* V2Ta3Nb2C7 [R3m], +1.6% uniaxial strain along [0001]: r²SCAN mean transverse strain -0.406 %
* Cu3CS4 [I-42m], +1% uniaxial strain along [001]: r²SCAN mean transverse strain -0.377 %
* trigonal ordered Sr0.25Ca0.75Cu [P3m1], -2% uniaxial strain along [1-100]: r²SCAN mean transverse strain 0.627 %
* 3R-TaS2 [R3m], +1% uniaxial strain along [1-100]: r²SCAN+D3(BJ) mean transverse strain -0.206 %
* GaAl4N2P3 [I-4m2], +0.5% uniaxial strain along [001]: HSE06 mean transverse strain -0.159 %
* tetragonal Mn3TaZr2 [P4/mmm], +0.8% uniaxial strain along [001]: PBEsol mean transverse strain -0.196 %
* tetragonal Al2CIrNi4Ru [P4/mmm], +2.4% uniaxial strain along [110]: r²SCAN mean transverse strain -0.879 %
* TlSe-type In0.5Ga0.5Se, +2.4% uniaxial strain along [110]: r²SCAN mean transverse strain -0.576 %
* tetragonal As2CeCoNi [P4/nmm], -3.6% uniaxial strain along [110]: r²SCAN mean transverse strain 1.274 %
* trigonal BaSi2 [P-3m1], -1.6% uniaxial strain along [11-20]: r²SCAN mean transverse strain 0.438 %
* trigonal Mo2SeTe7W2 [P3m1], +1% uniaxial strain along [1-100]: r²SCAN+rVV10 mean transverse strain -0.187 %
* tetragonal CuNpOP [P4/nmm], +2.4% uniaxial strain along [001]: PBEsol mean transverse strain -0.694 %